Calculated properties

formula & space group & case & method & remark & result & lab value \\
\hline
ScNbB4 & Immm, orthorhombic & single palladium impurity atom & r2SCAN & it replaces Nb; with a chemical potential of -2.84 eV for the replaced atom & heat of solution with respect to the pure elemental solute 1.54 eV & - \\
zircon-type yttrium phosphate & - & - & r2SCAN & - & distance to the convex hull 0.0 meV/atom; cohesive energy of the solid 6.45 eV/atom; density ρ 4.25 g/cm^3 & density = 4.31 g/cm³ \\
BaZn(CO3)F2 & P63/m, hexagonal & Ba vacancy defect, under the most favorable growth conditions for the defect & r2SCAN with HSE06 band edges & - & formation energy for EF in the middle of the band gap 0.12 eV & - \\
HfTe2S6 & C2/m, monoclinic & - & r2SCAN+rVV10 & - & theoretical monolayer energy gap 1.21 eV; theoretical minimum direct band gap of the monolayer 1.29 eV; theoretical Eg (monolayer, with SOC) 1.12 eV & - \\
CaIrSi3 (001) & I4mm, tetragonal & terminated by half a layer of Ca, with Si beneath and, on the other side, terminated by half a layer of Ca, with Ir beneath & r2SCAN & - & surface energy γ̄ (mean of top and bottom surfaces) 1.56 J m⁻²; average tensile surface stress (τ11 + τ22)/2 1.0 N/m & - \\
Cu2MgSnTe4 & I-42m & Sb on Sn's site & r2SCAN+rVV10 with HSE06 band edges & - & zero-phonon line for electron capture in charge state +1 0.52 eV; E_rel (e⁻ capture at q = +1) 0.11 eV; mean phonon energy of the q → q − 1 electron-capture transition with q = +1 17 meV; lower limit on the Huang–Rhys factor for electron capture by a center of charge +1 6.3; classical energy barrier to non-radiative electron capture by the defect in charge state +1 0.38 eV; free-to-bound emission peak (radiative electron capture, initial q = +1) 0.41 eV & - \\
Ta5N6 (0001) & P63/mcm, hexagonal & terminated by half a layer of Ta, with 3 N beneath & r2SCAN & - & work function 3.80 eV & - \\
NaBaPdH3 (10-11) & P63/mmc, hexagonal & terminated by half a layer of Na, with BaH beneath, from the bulk band edges & r2SCAN & - & ionisation energy 2.61 eV & - \\
zinc-blende GaAs & F-43m & Be on Ga's site next to a vacancy of As & HSE06 & shallow levels aren't counted & maximum stable defect charge q 2 e & - \\
Na2GeTeO6 (10-11) & P-31c, trigonal & O-terminated, with Na beneath, from the bulk band edges & HSE06 & - & ionisation energy 8.02 eV & - \\
PbSb2Te4 (10-14) & R-3m, rhombohedral & Te-terminated, with Sb beneath & r2SCAN+rVV10 & - & out-of-plane displacement of outer tellurium atoms (positive away from the slab centre) -0.09 Å & - \\
Sr2YAg5S6 & C2/m, monoclinic & self-trapped hole (STH) & r2SCAN & no self-trapped carrier was found & polaron binding energy 0.00 eV & - \\